{"formula": "Au₂CuNi₈", "sg": "C2/m, no. 12", "xc": "DFT (PBEsol)", "density of states within about 0.4 eV of the Fermi level [states/eV per atom]": 1.442, "spin polarisation near the Fermi level [%]": -53.72, "largest spin moment on one atom [μB]": 0.629, "energy of mixing from Ni8Cu3 and Ni8Au3 in the C2/m structure [meV/atom]": -7.605}
{"formula": "AgCuMg(001) surface", "sg": "P4/nmm, no. 129", "case": "10.0 Å thick film", "xc": "DFT (r2SCAN)", "mean distance to the nearest neighbour [Å]": 2.670, "distance between the film's outermost nuclei [Å]": 8.039, "shortest distance between two atoms [Å]": 2.457}
{"formula": "AlCTa₂", "sg": "R3m, no. 160", "case": "neutral vacant C site, relative to the pure elements, supercell of 28 atoms", "xc": "DFT (PBEsol)", "defect formation energy [eV]": 2.34}
{"formula": "TaW3S5Se3", "sg": "Pm", "xc": "DFT-LDA", "density of states within about 0.4 eV of the Fermi level [states/eV per atom]": 0.237}
{"formula": "orthorhombic BF₄Na(100) surface", "case": "10.2 Å thick film", "xc": "DFT (PBEsol)", "ionization potential [eV]": 9.40}
{"formula": "ordered MoSe₀.₅Te₁.₅", "sg": "Pm, no. 6", "case": "2D form, 2-layer stack", "xc": "r²SCAN+D3(BJ)", "density of states within about 0.2 eV of the Fermi level [states/eV per atom]": 0.218}
{"formula": "Au3Ag2In2", "sg": "P-1", "case": "(001) surface, 6.6 Å film", "xc": "WC", "remark": "doubtful", "work function [eV]": 3.81}
{"formula": "BaCaGe₂Zn₂(112̄0) surface", "sg": "P3̄m1, no. 164", "case": "8.7 Å thick film", "xc": "DFT (r2SCAN)", "ionization potential [eV]": 3.15}
{"formula": "BiLuO₆Sr₂", "sg": "R3̄, no. 148", "case": "W replacing Bi, 1 out of 4", "xc": "DFT (r2SCAN)", "remark": "doubtful: two programs disagree under PBEsol", "substitution energy [eV]": -5.00}
{"formula": "Be₂CuGaSe₄", "sg": "I4̄2m, no. 121", "xc": "PET-OMAD-S (machine-learned potential)", "bulk modulus [GPa]": 72}
{"formula": "Ag₂HgOSeSiTe₂", "sg": "Cm, no. 8", "xc": "hybrid DFT (HSE06)", "energy of mixing from Ag2HgSiOTe3 and Ag2HgSiOSe3 in the Cm structure [meV/atom]": -1.061}
{"formula": "NiRuSc₂", "sg": "Fm3̄m, no. 225", "case": "neutral vacant Ni site, 32-atom simulation cell", "xc": "DFT (r2SCAN)", "mean outward shift of the defect site's first shell of neighbours [Å]": -0.023, "largest shift of a host atom [Å]": 0.033}
{"formula": "Cl₆Hg₃Se₂Zr", "sg": "P2₁/c, no. 14", "case": "neutral vacant Hg site (site 2 of 2), 24-atom simulation cell", "xc": "r²SCAN+D3(BJ)", "net spin moment of the cell [μB]": 2, "largest spin moment on one atom [μB]": 0.589}
{"formula": "NbSiTa(110) surface", "sg": "Fmmm, no. 69", "case": "8.8 Å thick film", "xc": "optB88-vdW", "remark": "doubtful: it includes the strain energy of another functional's geometry", "surface energy [J/m²]": 2.44}
{"formula": "As₂Cu₂U", "sg": "P3̄m1, no. 164", "xc": "HSE12s", "calculated band gap [eV]": 0.00}
{"formula": "Cd₆S₄SeTe", "sg": "C2, no. 5", "xc": "DFT (r2SCAN)", "remark": "doubtful: the cell and its end members may not have kept one structure", "energy of mixing from Cd3S2Se and Cd3S2Te in the C2/c structure [meV/atom]": 3.682}
{"formula": "RhTi₂", "sg": "I4/mmm, no. 139", "case": "Si replacing Ti, 1 out of 18", "xc": "r²SCAN+SOC", "remark": "doubtful: it includes the strain energy of another functional's geometry", "substitution energy [eV]": -0.42}
{"formula": "ZrV2O7", "sg": "Pa-3", "case": "Bi substituting for Zr, 1 in 4", "xc": "DFT (r2SCAN)", "substitution energy [eV]": 8.88}
{"formula": "As₃Ga₂In₂P", "sg": "Fmm2, no. 42", "case": "neutral vacant In site, relative to the pure elements, supercell of 32 atoms", "xc": "N12", "remark": "doubtful: it includes the strain energy of another functional's geometry", "defect formation energy [eV]": 3.33}
{"formula": "Ti4Si2CN", "sg": "P-3m1", "case": "Ga substituting for Si, 1 in 8", "xc": "DFT (r2SCAN)", "density of states within about 0.4 eV of the Fermi level [states/eV per atom]": 0.400}
{"formula": "CuGaMn", "sg": "P6̄2m, no. 189", "case": "Al replacing Ga, 1 out of 9", "xc": "DFT (r2SCAN)", "density of states within about 0.4 eV of the Fermi level [states/eV per atom]": 0.437, "spin polarisation near the Fermi level [%]": -37.53, "net spin moment of the cell [μB]": 31.31, "largest spin moment on one atom [μB]": 3.561}
{"formula": "Sc2IrAg", "sg": "P4/mmm", "case": "Co substituting for Ir, 1 in 8", "xc": "hybrid DFT (HSE06)", "density of states within about 0.4 eV of the Fermi level [states/eV per atom]": 0.461}
{"formula": "FrRb₂TaTe₄(001) surface", "sg": "I4̄2m, no. 121", "case": "9.2 Å thick film", "xc": "hybrid DFT (HSE06)", "electron affinity [eV]": 3.11}
{"formula": "As₅Ga₄In₂P", "sg": "P3m1, no. 156", "case": "neutral As on the Ga site (site 3 of 4), 36-atom simulation cell", "xc": "DD-r²SCANH", "remark": "doubtful", "calculated widest gap near the Fermi level [eV]": 0.458}